Computed values

Calculations on Sr<sub>2</sub>Ti<sub>2</sub>As<sub>2</sub>OF<sub>2</sub> (I4/mmm, tetragonal) with PBEsol yield a DOS near E<sub>F</sub> (about ±0.2 eV) of 0.410 states/eV per atom.
With HISS, we obtain for TiPt<sub>5</sub>(1 0 0) (Cmmm, orthorhombic) (t<sub>film</sub> = 7.7 Å) a DOS near E<sub>F</sub> (about ±0.2 eV) of 0.582 states/eV per atom.
Calculations on the (11-20) surface of ScCo2ZnGe2 (P-3m1) (7.9 Å film) with PBEsol yield a DOS near E<sub>F</sub> (about ±0.2 eV) of 0.797 states/eV per atom.
Calculations on a thin film exposing the (001) face of TiNiAl<sub>2</sub> (thickness ≈ 12 Å, indices referred to the ordered cell, Cu substituted for the outermost Al) with HSE06 yield a DOS near E<sub>F</sub> (about ±0.2 eV) of 0.329 states/eV per atom.
Calculations on Ti<sub>3</sub>C<sub>2</sub>O(0 1 0) (C2/m, monoclinic) (t<sub>film</sub> = 9.1 Å) with HSE06 yield a DOS near E<sub>F</sub> (about ±0.2 eV) of 0.275 states/eV per atom.
With LDA, we obtain for AgInSn(1 1 0) (F-43m, cubic) (t<sub>film</sub> = 11.7 Å) a DOS near E<sub>F</sub> (about ±0.2 eV) of 0.491 states/eV per atom.
Calculations on Pd<sub>4</sub>AuIn(1 0 0) (C2/m, monoclinic) (t<sub>film</sub> = 4.2 Å) with HISS yield a DOS near E<sub>F</sub> (about ±0.2 eV) of 0.286 states/eV per atom.
Calculations on La<sub>4</sub>YGa<sub>5</sub> (P4/mmm, tetragonal) with LDA yield a DOS near E<sub>F</sub> (about ±0.2 eV) of 0.573 states/eV per atom.
With MS-B86bl, we obtain for IrRh<sub>3</sub>(1 0 0) (I4/mmm, tetragonal) (t<sub>film</sub> = 7.6 Å) a DOS near E<sub>F</sub> (about ±0.2 eV) of 1.800 states/eV per atom.
With HSE06, we obtain for CoNi<sub>3</sub>Al<sub>3</sub>(1 0 0) (Imm2, orthorhombic) (t<sub>film</sub> = 6.6 Å) (remark: doubtful) a DOS near E<sub>F</sub> (about ±0.2 eV) of 0.281 states/eV per atom.
Calculations on a (001) film of Ni2Al5 (about 10 Å thick, with Ti for the outermost Al) with BEEF-vdW yield a DOS near E<sub>F</sub> (about ±0.2 eV) of 0.595 states/eV per atom.
Calculations on MgYbGa<sub>4</sub>(11-20) (P-6m2, hexagonal) (t<sub>film</sub> = 8.7 Å) with PBEsol yield a DOS near E<sub>F</sub> (about ±0.2 eV) of 0.755 states/eV per atom.
With r2SCAN, we obtain for ScHfCuGa (F-43m) (remark: doubtful) a DOS near E<sub>F</sub> (about ±0.2 eV) of 0.514 states/eV per atom and a mean Fermi speed of 3.244 10⁵ m/s.
Calculations on the (11-20) surface of Zr2PtPdGa2 (P-6m2) (11.2 Å film) with PBEsol yield a DOS near E<sub>F</sub> (about ±0.2 eV) of 0.649 states/eV per atom.
Calculations on Hf<sub>3</sub>RhCo<sub>2</sub>(1 1 0) (P4/mmm, tetragonal) (t<sub>film</sub> = 8.9 Å) with HSE06 yield a DOS near E<sub>F</sub> (about ±0.2 eV) of 0.423 states/eV per atom, a spin polarisation in the vicinity of the Fermi level of 2.93 % and a highest spin magnetic moment among all atomic sites of 1.724 μ_B.
Calculations on a thin film exposing the (110) face of WIr (t ≈ 8 Å, outermost Ir atoms replaced with Pt) with r2SCAN yield a DOS near E<sub>F</sub> (about ±0.2 eV) of 0.702 states/eV per atom.
With HISS, we obtain for ScSbSe(1 1 0) (P4/nmm, tetragonal) (t<sub>film</sub> = 10.7 Å) a DOS near E<sub>F</sub> (about ±0.2 eV) of 0.343 states/eV per atom.
With HSE06, we obtain for Ba<sub>2</sub>Rh(0 0 1) (P4<sub>2</sub>/mnm, tetragonal) (t<sub>film</sub> = 11.4 Å) a DOS near E<sub>F</sub> (about ±0.2 eV) of 0.766 states/eV per atom.
Calculations on Ru<sub>3</sub>Pt<sub>2</sub>Ni(11-20) (P3m1, trigonal) (t<sub>film</sub> = 5.4 Å) with HSE06 yield a DOS near E<sub>F</sub> (about ±0.2 eV) of 0.841 states/eV per atom.
With HSE06, we obtain for tetragonal Heusler MnRh<sub>2</sub>Sb(1 0 0) (t<sub>film</sub> = 4.1 Å) a DOS near E<sub>F</sub> (about ±0.2 eV) of 0.396 states/eV per atom, a spin polarisation in the vicinity of the Fermi level of -2.75 % and a highest spin magnetic moment among all atomic sites of 4.511 μ_B.
With r2SCAN, we obtain for a (100) film of Rh2CoSe6 (about 9 Å thick (on the ordered crystal's own axes), with S for the outermost Se) (remark: doubtful: the average over energy may be far from the value at the Fermi level itself, and can even change the other way) a DOS near E<sub>F</sub> (about ±0.2 eV) of 0.700 states/eV per atom.
With r2SCAN, we obtain for Ca<sub>4</sub>InSb (P4/mmm, tetragonal) a DOS near E<sub>F</sub> (about ±0.2 eV) of 0.261 states/eV per atom.
With SCAN+rVV10, we obtain for V<sub>7</sub>Mo<sub>2</sub>(1 0 0) (C2/m, monoclinic) (t<sub>film</sub> = 9.0 Å) a DOS near E<sub>F</sub> (about ±0.2 eV) of 1.093 states/eV per atom.
With HISS, we obtain for the (100) surface of CaPtPdGa2 (P4/nmm) (4.1 Å film) a DOS near E<sub>F</sub> (about ±0.2 eV) of 0.352 states/eV per atom.
With rVV10, we obtain for a two-dimensional crystal of palladium(IV) fluoride (Cmce, orthorhombic) (1-layer-thick film) a DOS near E<sub>F</sub> (about ±0.2 eV) of 0.767 states/eV per atom.
With optB88-vdW, we obtain for NbZnGa (P4/nmm, tetragonal) a DOS near E<sub>F</sub> (about ±0.2 eV) of 0.233 states/eV per atom.
Calculations on the (101) surface of Y5Sn3 (I4/mcm) (10.8 Å film) with PBEsol yield a DOS near E<sub>F</sub> (about ±0.2 eV) of 1.117 states/eV per atom.
Calculations on LaPtPdIn(10-10) (P6<sub>3</sub>mc, hexagonal) (t<sub>film</sub> = 4.0 Å) with r²SCAN+SOC yield a DOS near E<sub>F</sub> (about ±0.2 eV) of 0.709 states/eV per atom.
Calculations on W<sub>2</sub>RuNi<sub>2</sub>Si<sub>4</sub>(11-20) (P3m1, trigonal) (t<sub>film</sub> = 7.8 Å) with r²SCAN+rVV10 yield a DOS near E<sub>F</sub> (about ±0.2 eV) of 0.427 states/eV per atom.
With PBEsol, we obtain for YbHg<sub>3</sub>(10-10) (P6<sub>3</sub>/mmc, hexagonal) (t<sub>film</sub> = 11.2 Å) (remark: doubtful: two programs disagree under PBEsol) a DOS near E<sub>F</sub> (about ±0.2 eV) of 0.386 states/eV per atom.
Calculations on Sc<sub>3</sub>RuPt<sub>2</sub>(1 1 0) (P4/mmm, tetragonal) (t<sub>film</sub> = 9.3 Å) with optPBE-vdW (remark: doubtful) yield a DOS near E<sub>F</sub> (about ±0.2 eV) of 0.516 states/eV per atom.
With SOGGA, we obtain for LuAgSn (P6<sub>3</sub>mc, hexagonal) a DOS near E<sub>F</sub> (about ±0.2 eV) of 0.166 states/eV per atom.